Computed values

Formula	Functional	Remark	Dissociation energy at 0 K [eV]
the gas-phase dissociation GaEt2Cl → GaEtCl + C2H5	B2GP-PLYP-D3(BJ)//ωB97X-D3(BJ)	not checked against measurements	2.91
reaction SF5Cl(g) → SF4Cl(g) + F(g)	r2SCAN-D4//ωB97X-D3(BJ)	not checked against measurements	3.74
gas-phase dissociation SiBr(OMe)3 → Si(OMe)3 + Br	PBE0-D3(BJ)//ωB97X-D3(BJ)	not checked against measurements	4.34
gas-phase dissociation BMe2(O2CH) → BMe2 + O2CH	ωB97M-V//ωB97X-D3(BJ)	not checked against measurements	5.79